Relaxed structures from a DFT study of perovskite BaZrO3 with 1 Bi for Ba and 1 Li for Ba in 8 formula units; lowest arrangement found, stress-free

They can include metastable forms, forms that only their symmetry keeps from distorting, and reference structures, such as a clean host or a free molecule. Many lattices were held, and may come from another functional. Learned potentials proposed many of the starting structures, and made any amorphous part.

A crystal, started in the perovskite structure (Ba6BiLiZr8O24), loosely relaxed in PBEsol with the lattice free:
{"group": "P4mm", "cell": {"a": 8.35, "c": 8.362}, "sites": [["Ba", "1b", 0.5, 0.5, 0.5132], ["Ba", "1b", 0.5, 0.5, 0.9883], ["Ba", "2c", 0, 0.5, 0.5051], ["Ba", "2c", 0, 0.5, 0.9907], ["Bi", "1a", 0, 0, 0.4144], ["Li", "1a", 0, 0, 0.8113], ["O", "4d", 0.2599, 0.2599, 0.505], ["O", "4d", 0.2612, 0.2612, 0.0069], ["O", "4e", 0, 0.2343, 0.2787], ["O", "4e", 0, 0.2471, 0.7609], ["O", "4f", 0.2361, 0.5, 0.2565], ["O", "4f", 0.2468, 0.5, 0.7569], ["Zr", "4d", 0.2478, 0.2478, 0.751], ["Zr", "4d", 0.2536, 0.2536, 0.2488]]}

A crystal, started in the perovskite structure (Ba6BiLiZr8O24), loosely relaxed in PBEsol with the lattice free:
{"group": "Pm", "cell": {"a": 8.319, "b": 8.314, "c": 8.362, "beta": 90.28}, "sites": [["Ba", "1a", 0.0003, 0, 0.502], ["Ba", "1a", 0.4785, 0, 0.9993], ["Ba", "1a", 0.4863, 0, 0.4978], ["Ba", "1b", 0.4845, 0.5, 0.5001], ["Ba", "1b", 0.4881, 0.5, 0.9981], ["Ba", "1b", 0.9992, 0.5, 0], ["Bi", "1b", 0.9271, 0.5, 0.5266], ["Li", "1a", 0.0446, 0, 0.1231], ["O", "1a", 0.2396, 0, 0.7433], ["O", "1a", 0.2692, 0, 0.2358], ["O", "1a", 0.7196, 0, 0.2631], ["O", "1a", 0.7625, 0, 0.7269], ["O", "1b", 0.2264, 0.5, 0.2401], ["O", "1b", 0.2767, 0.5, 0.7467], ["O", "1b", 0.7403, 0.5, 0.7214], ["O", "1b", 0.7924, 0.5, 0.2629], ["O", "2c", 0.2498, 0.2403, 0.4948], ["O", "2c", 0.2623, 0.2557, 0.9949], ["O", "2c", 0.501, 0.2716, 0.2524], ["O", "2c", 0.5014, 0.2361, 0.7374], ["O", "2c", 0.7384, 0.2715, 0.9967], ["O", "2c", 0.7698, 0.2685, 0.4964], ["O", "2c", 0.9961, 0.2873, 0.739], ["O", "2c", 0.9994, 0.2059, 0.2297], ["Zr", "2c", 0.2416, 0.2508, 0.7489], ["Zr", "2c", 0.244, 0.2525, 0.2491], ["Zr", "2c", 0.7455, 0.242, 0.7562], ["Zr", "2c", 0.7504, 0.2463, 0.244]]}

A crystal, started in the perovskite structure (Ba6BiLiZr8O24), relaxed in PBEsol with the lattice free:
{"group": "P4mm", "cell": {"a": 8.334, "c": 8.349}, "sites": [["Ba", "1a", 0, 0, 0.4973], ["Ba", "1b", 0.5, 0.5, 0.0145], ["Ba", "2c", 0, 0.5, 0.012], ["Ba", "2c", 0, 0.5, 0.4982], ["Bi", "1b", 0.5, 0.5, 0.5708], ["Li", "1a", 0, 0, 0.1413], ["O", "4d", 0.2345, 0.2345, 0.4966], ["O", "4d", 0.2699, 0.2699, 0.9932], ["O", "4e", 0, 0.2381, 0.2307], ["O", "4e", 0, 0.2732, 0.7504], ["O", "4f", 0.2349, 0.5, 0.2506], ["O", "4f", 0.2717, 0.5, 0.7172], ["Zr", "4d", 0.2443, 0.2443, 0.7539], ["Zr", "4d", 0.2497, 0.2497, 0.2509]]}

A crystal, started in the perovskite structure (Ba6BiLiZr8O24), relaxed in r2SCAN+rVV10 with the lattice free:
{"group": "P4mm", "cell": {"a": 8.361, "c": 8.37}, "sites": [["Ba", "1a", 0, 0, 0.498], ["Ba", "1b", 0.5, 0.5, 0.0144], ["Ba", "2c", 0, 0.5, 0.01], ["Ba", "2c", 0, 0.5, 0.4967], ["Bi", "1b", 0.5, 0.5, 0.5728], ["Li", "1a", 0, 0, 0.1413], ["O", "4d", 0.2359, 0.2359, 0.4966], ["O", "4d", 0.2687, 0.2687, 0.993], ["O", "4e", 0, 0.2382, 0.2321], ["O", "4e", 0, 0.272, 0.7498], ["O", "4f", 0.2358, 0.5, 0.2501], ["O", "4f", 0.2724, 0.5, 0.7188], ["Zr", "4d", 0.2441, 0.2441, 0.7536], ["Zr", "4d", 0.2498, 0.2498, 0.2505]]}

A crystal, started in the perovskite structure (Ba6BiLiZr8O24), relaxed in LDA with the lattice free:
{"group": "P4mm", "cell": {"a": 8.272, "c": 8.281}, "sites": [["Ba", "1a", 0, 0, 0.4973], ["Ba", "1b", 0.5, 0.5, 0.0138], ["Ba", "2c", 0, 0.5, 0.0116], ["Ba", "2c", 0, 0.5, 0.4984], ["Bi", "1b", 0.5, 0.5, 0.5685], ["Li", "1a", 0, 0, 0.1431], ["O", "4d", 0.2339, 0.2339, 0.4971], ["O", "4d", 0.271, 0.271, 0.9938], ["O", "4e", 0, 0.2373, 0.2302], ["O", "4e", 0, 0.275, 0.7508], ["O", "4f", 0.2339, 0.5, 0.2515], ["O", "4f", 0.2722, 0.5, 0.7161], ["Zr", "4d", 0.2445, 0.2445, 0.7537], ["Zr", "4d", 0.2496, 0.2496, 0.2506]]}
